First-principles data

Q: What does r²SCAN+rVV10//rev-vdW-DF2 give for the reaction CH2NH* → CH2* + NH* on Al/Cu-terminated η2-CuAl(001) (axes b < c < a) (remark: not checked against measurements)?
A: The ΔEr (each adsorbed species calculated separately) is 0.23 eV.

Q: What does optB88-vdW//rev-vdW-DF2 give for the reaction Sc(cyclo[CCHCHCHCH])* → Sc* + cyclo[CCHCHCHCH]* on Sc/Si-terminated ScSi(010) (axes c < a < b) (remark: this method puts whole depositions too far uphill)?
A: The ΔEr (each adsorbed species calculated separately) is 1.35 eV.

Task: estimate the rev-vdW-DF2 result for the dissociation of adsorbed HCOOH to adsorbed HCO and OH on the Ru(0001) surface with CH3 preadsorbed at a coverage of 5.9 nm⁻² (lateral cell area: 1.02 nm²) (remark: not checked against measurements; an adsorbed state may be short-lived).
Answer: ΔEr (each adsorbed species calculated separately) -0.40 eV

Q: What does rev-vdW-DF2 give for the reaction CHCHCHCCHCH* → CHCHCCHCCH* + H* on Rh(100) (remark: not checked against measurements)?
A: The ΔEr (each adsorbed species calculated separately) is -0.26 eV.

Q: What does rev-vdW-DF2 on r²SCAN+rVV10 geometries give for the reaction Si-O + H2S → Si-SH + H-O of one molecule with one Si-O bond in FSG (SiOF) with 7 at.% F (modeled as Si36F8O68) (single site chosen for a low-energy product: bond length 1.63 Å, Si under attack with 4 O neighbors, departing O with 2 Si neighbors and a bond angle of 128°) (remark: the same calculation in r2SCAN+rVV10 missed its lab check on reaction energies; the glass is a bond-switching model)?
A: The reaction energy ΔE referenced to the isolated molecule and the bare glass, negative if favorable is -0.01 eV.

Q: What does RPBE//r²SCAN+rVV10 give for the etch step CH2F2(g) → CH2 (on 1 Si) + 2 F (each on 1 Si) (CH2F2 breaking its C-F bond) on uncovered 4H-SiC(11-20) (A = 1.07 nm² per surface cell) (remark: not checked against measurements; its electronic state is in doubt)?
A: The reaction energy from the separated reactants to the product is -2.30 eV.

Q: What does r²SCAN+rVV10//rev-vdW-DF2 give for the reaction Al(EtCp)Cl* → AlCl* + (EtCp)* on Al/Ru-terminated RuAl(110) (remark: this method puts whole depositions too far uphill; an adsorbate's ring lies on the surface, and has nearly left its metal; the slab's lower magnetic state isn't used)?
A: The ΔEr (each adsorbed species calculated separately) is -0.43 eV.

Q: What does optB88-vdW//rev-vdW-DF2 give for the HfBr2(a) + H(a) → HfBr(a) + HBr(a) step on the Si termination of HfSi(210) (axis lengths b < c < a) (remark: this method puts whole depositions too far uphill)?
A: The ΔEr (each adsorbed species calculated separately) is 2.52 eV.

Task: estimate the RPBE//rev-vdW-DF2 result for Ni(CO)2(ads) → Ni(CO)(ads) + CO(ads) on Ni2Al3(10-11) with Al termination (remark: this method puts whole depositions too far uphill).
Answer: ΔEr (each adsorbed species calculated separately) 0.59 eV

Q: What does RPBE//r²SCAN+rVV10 give for the etch step (*Ge)(*GeH)GeCl2 + Cl2(g) → (*GeH)GeCl3 + *GeCl (Cl2 breaking the Ge-Ge back bond; once the site has reacted with 1 HCl) on Ge(110):H with one H per top Ge (A = 1.36 nm² per surface cell) (remark: not checked against measurements)?
A: The reaction energy from the separated reactants to the product is -3.12 eV.

Task: estimate the r²SCAN+rVV10 result for the reaction Ge-Ge + HCl → Ge-Cl + H-Ge of one molecule with one Ge-Ge bond in non-crystalline GeSe (lowest-lying among such bonds considered) (remark: this method missed its lab check on reaction energies; a learned potential made the glass).
Answer: reaction energy ΔE referenced to the isolated molecule and the bare glass, negative if favorable -0.42 eV

Task: estimate the r²SCAN+rVV10//rev-vdW-DF2 result for the reaction Zr(CH3)F3* + H* → ZrF3* + CH4* on Al-terminated D023-ZrAl3(110) (remark: this method puts whole depositions too far uphill).
Answer: ΔEr (each adsorbed species calculated separately) 0.59 eV

Q: What does RPBE//rev-vdW-DF2 give for the reaction Al(CH3CH(CH2)CH3)(acac)* → Al(acac)* + CH3CH(CH2)CH3* on Al-terminated NiAl(100) (acac: acetylacetonate) (remark: this method puts whole depositions too far uphill)?
A: The ΔEr (each adsorbed species calculated separately) is 0.55 eV.

Q: What does RPBE//rev-vdW-DF2 give for the bond scission of adsorbed BHF that gives BF* and H* on iridium (100) (remark: not checked against measurements)?
A: The ΔEr (each adsorbed species calculated separately) is -1.68 eV.

Task: estimate the RPBE//rev-vdW-DF2 result for the elementary step CH2CH* → CH2C* + H* at the Si/Ti-terminated (0001) surface of Ti5Si3 (remark: not checked against measurements; the program warned about an electronic state; an adsorbed atom has sunk below the surface).
Answer: ΔEr (each adsorbed species calculated separately) -0.43 eV

Q: What does r²SCAN+rVV10//rev-vdW-DF2 give for CH3C(CH2)N* → CH3CN* + CH2* on Si-terminated CoSi2(111) with 16.1 preadsorbed Si atoms/nm² (lateral cell area: 1.12 nm²) (remark: not checked against measurements)?
A: The ΔEr (each adsorbed species calculated separately) is 1.38 eV.

Q: What does rev-vdW-DF2 give for the reaction Mo(PF3)6* → Mo(PF3)5* + PF3* on Mo(110) precovered with 3.4 I per nm² (1.75 nm² cell) (remark: this method puts whole depositions too far uphill; a ligand is bound by another atom than usual; an adsorbed state may be short-lived)?
A: The ΔEr (each adsorbed species calculated separately) is -1.91 eV.

Q: What does rev-vdW-DF2 give for the elementary step SiH2Cl2(ads) → SiH2Cl(ads) + Cl(ads) on CsCl-structured RuSi(110) terminated by both Ru and Si, at CO precoverage of 6.2 nm⁻² (lateral cell area: 0.97 nm²) (remark: not checked against measurements; the surface itself rearranges)?
A: The ΔEr (each adsorbed species calculated separately) is 0.07 eV.

Q: What does RPBE//rev-vdW-DF2 give for the reaction Si2H6* → SiH3SiH2* + H* on Si-terminated Mo3Si(110) precovered with 3.7 PF3 per nm² (1.35 nm² cell) (remark: not checked against measurements; the layer rearranges into a higher form than its reference, and a lower one may exist)?
A: The ΔEr (each adsorbed species calculated separately) is -0.24 eV.

Task: estimate the RPBE//rev-vdW-DF2 result for the reaction C2* → 2 C* on Al/Co-terminated CoAl(110) precovered with 6.6 AlCl per nm² (lateral cell area: 0.91 nm²) (remark: not checked against measurements).
Answer: ΔEr (each adsorbed species calculated separately) 0.08 eV

Task: estimate the r²SCAN+rVV10//rev-vdW-DF2 result for the reaction NiI* → Ni* + I* on Ni/Si-terminated NiSi(010) (axes b < a < c) (remark: this method puts whole depositions too far uphill).
Answer: ΔEr (each adsorbed species calculated separately) 0.14 eV

Task: estimate the optB88-vdW//rev-vdW-DF2 result for the reaction SiH2F* → SiH2* + F* on Si-terminated ZrSi2(021) (axes c < a < b) (remark: not checked against measurements).
Answer: ΔEr (each adsorbed species calculated separately) -0.08 eV

Q: What does RPBE//r²SCAN+rVV10 give for the etch step (*N)2SiF2 + HF(g) → (*N)SiF3 + *NH (HF breaking the Si-N back bond; once the site has reacted with 1 HF; the site also has a dative bond to *NH2) on β-Si3N4(0001) surface with 6.0 OH groups and 6.0 NH groups per nm² (1.50 nm² slab model) (remark: not checked against measurements; other bonds change too; the surface is metastable, as it has a lower form)?
A: The net energy change from non-interacting reactants to product at the preferred site among those tested is -1.78 eV.

Q: What does rev-vdW-DF2 give for the AlH(CH3)I* → Al(CH3)I* + H* step on a θ-CuAl2(101) slab with mixed Al/Cu termination (remark: this method puts whole depositions too far uphill)?
A: The ΔEr (each adsorbed species calculated separately) is -0.09 eV.

Task: estimate the r²SCAN+rVV10 result for the etch step (*Br)(*O)2ZnBr → the surface without it + ZnBr2(g) (ZnBr2 leaving; once the site has reacted with 2 HBr) on bare a-InGaZnO4 (at the Zn that starts bonded to O at 1.92, O at 2.03, Br at 2.33 and Br at 2.63 Å, whose 1.92 Å bond breaks, whose 2.03 Å bond breaks, 1.16 nm² cell) (remark: not checked against measurements; one patch of a glass that a learned potential made; other bonds change too).
Answer: net energy change of the reaction ending in isolated products 2.26 eV and energy required to desorb the volatile reaction product 1.64 eV

Q: What does r²SCAN+rVV10 give for the etch step (*NH)3SiF + HF(g) + HF(g) → (*NH)2SiF2 + *NH2 + HF(g) (HF breaking the Si-N back bond, with a second HF as the proton's relay; NH in place of three of the site's O neighbours) on hydroxylated α-cristobalite SiO2(101) with 4.9 single silanols per nm² (A = 1.63 nm² per surface cell) (remark: not checked against measurements)?
A: The ΔE_rxn (separated reactants → separated products) is -0.54 eV, the energy of the separated products relative to the separated reactants, at the most favourable site found is -0.73 eV and the final-state energy before desorption, relative to the separated reactants is -1.15 eV.

Q: What does rev-vdW-DF2//r²SCAN+rVV10 give for the etch step *Al + *OH + HBr(g) → *Al-Br + H2O(g) (HBr turning OH into H2O) on hydroxylated (0001) surface of α-Al2O3, with terminal and bridging OH at 5.1 and 5.1 nm⁻² respectively (1.37 nm² slab model) (remark: not checked against measurements; other bonds change too)?
A: The ΔE (separated reactants → separated products) is -0.01 eV and the adsorbed product complex energy with respect to the isolated reactants is -0.94 eV.

Task: estimate the optB88-vdW//rev-vdW-DF2 result for bromine loss from adsorbed SiBr2I2 (SiBr2I2* → SiBrI2* + Br*) on the Mo/Si-terminated (110) slab of tetragonal MoSi2 (remark: not checked against measurements).
Answer: ΔEr (each adsorbed species calculated separately) -0.75 eV

Q: What does rev-vdW-DF2 on r²SCAN+rVV10 geometries give for the reaction S-S + NH3 → S-NH2 + H-S of one molecule with one S-S bond in non-crystalline GeS2 (chosen typical bond 2.02 Å, attacked S 1×S + 1×Ge, leaving S 1×S + 1×Ge at 105° to the bond) (remark: the same calculation in r2SCAN+rVV10 missed its lab check on reaction energies; a learned potential made the glass)?
A: The reaction energy ΔE referenced to the isolated molecule and the bare glass, negative if favorable is 0.37 eV.

Q: What does rev-vdW-DF2//r²SCAN+rVV10 give for the etch step *GaF + HF(g) → *GaF-F + H (on 1 As) (HF splitting its H-F bond; once the site has reacted with 1 HF) on bare GaAs(110) slab (1.35 nm² slab model) (remark: not checked against measurements; other bonds change too; the product isn't quite the equation's)?
A: The reaction energy from separated reactants to product is -0.59 eV.

Q: What does optB88-vdW//rev-vdW-DF2 give for loss of CH3 from adsorbed AlH(CH3)2, giving AlH(CH3)* and CH3*, on Al-terminated Al3Ta(110) already carrying 8.6 CH3O per nm² (lateral cell area: 1.4 nm²) (remark: this method puts whole depositions too far uphill; the surface itself rearranges; the layer rearranges into a higher form than its reference, and a lower one may exist; an adsorbed state may be short-lived; the layer rearranges into a lower form than its reference; the layer has a lower arrangement that the search missed)?
A: The ΔEr (each adsorbed species calculated separately) is 0.14 eV.

Task: estimate the RPBE//r²SCAN+rVV10 result for the reaction H* + H* → H2(g) (recombinative desorption) at two bonded surface atoms (Ga-H and As-H) on otherwise clean In0.5Ga0.5As(110) (1.46 nm² cell) (remark: not checked against measurements; one random arrangement of the alloy).
Answer: ΔE to the non-interacting products (reaction energy) -0.25 eV, E_rxn, adsorbed final state, no desorption -0.20 eV and energy needed to release the adsorbed product into the gas phase -0.05 eV